| crystal | space group | case | theory | remark | result | experiment |
|---|---|---|---|---|---|---|
| Mg2AgInS4 | I-42m | - | AM05 | doubtful: it includes the strain energy of another functional's geometry | enthalpy of formation -0.86 eV/atom | - |
| TeZr | - | (110) surface slab, roughly 10 angstroms thick | DFT (LDA) | - | near-Fermi-level density of states (DOS, window half-width ≈ 0.2 eV) 0.880 states/eV per atom | - |
| O$_2$Si | I$\bar{4}$2d | Pb$_{\mathrm{Si}}$ center, substitution level 1/16 | rMS-RPBEl | doubtful | theoretical width of the largest electronic gap close to E$_F$ 3.507 eV | undoped O2Si (amorphous): band gap = 8.9 eV (approximate) |
| Sn2S3Se | Cm | As substituting for S (site 3 of 3), 16.7% As | rev-vdW-DF2 | - | theoretical energy separation between the highest filled and lowest empty states 0.000 eV | - |
| (110)-oriented AlAuTa$_2$ surface | P4/mmm | film thickness 4.0 Å | r2SCAN+rVV10 | - | work function Φ 4.16 eV | - |
| Ba$_4$C$_2$CuNaO$_{10}$ | I$\bar{4}$2m | Ba$_{\mathrm{i}}^{×}$ center, 36-site supercell, all Δμ = 0 relative to the elemental phases | MACE-MPA-0 (machine-learned potential) | - | E$_f$ 2.47 eV | - |
| AlNi$_3$Si$_4$Y$_2$ | P$\bar{4}$m2 | Al$_{\mathrm{i}}^{×}$ center, 30-site supercell, all Δμ = 0 relative to the elemental phases | DFT (PBEsol) | - | E$_f$ 2.98 eV | - |
| ClI$_3$Na$_2$Sn | Amm2 | - | TASK | - | effective mass of electrons 0.69 m_e | - |
| GaInN$_3$Sc | C2 | - | hybrid DFT (HSE06) | - | theoretical width of the largest electronic gap close to E$_F$ 3.078 eV; theoretical energy separation between the highest filled and lowest empty states 3.078 eV | - |
| (100)-oriented CoMn$_2$Ni surface | I$\bar{4}$m2 | film thickness 7.0 Å | DFT (r2SCAN) | - | magnetic moment per atom 2.60 μB per atom | - |
| AgBa$_2$Cu$_3$O$_4$ | C2/m | - | DFT (r2SCAN) | - | theoretical bandgap energy 1.92 eV | - |
| RuIr7 | Fm-3m | neutral Ru vacancy, 32-atom cell | hybrid DFT (HSE06) | - | near-Fermi-level density of states (DOS, window half-width ≈ 0.4 eV) 0.700 states/eV per atom | - |